According to r²SCAN, the (100) surface of ScB4 (P4/mbm) (10.4 Å film) has a DOS near E$_{F}$ (about ±0.2 eV) of 0.216 states/eV per atom. At the r²SCAN level, a substitutional Co impurity at the Fe site (site 2 of 2) in Bi1 Fe2 O6 Sc1 (R3) (12.5% Co) shows a DOS near E$_{F}$ (about ±0.4 eV) of 0.044 states/eV per atom, a spin polarisation in the vicinity of the Fermi level of -60.88 %, a total magnetization of the cell of 35 μB and a largest atomic spin magnetic moment of 3.883 μB. At the r²SCAN level, a neutral Ti-on-Cu antisite defect (site 2 of 2) in Cu3 Ti5 (P4/mmm) (32-atom cell, Cu-rich) shows a ΔE$_{f}$ of 0.90 eV. According to LDA, the (010) surface of Ag2SnSe3 (Fdd2) (12.8 Å film) has an E$_{vac}$ − E$_{VBM}$ of 5.32 eV.